Crystal, Symmetry, Case, Functional, Cell parameter a [Å], Lattice constant b [Å], c-axis length [Å], Mass density [g/cc], Mean distance to the closest neighbouring atom [Å]
Ta-Nb-Mn compound TaNbMn, Imma, NSP calculation, DFT (PBEsol), 5.122, 5.296, 6.831, 11.79, 2.607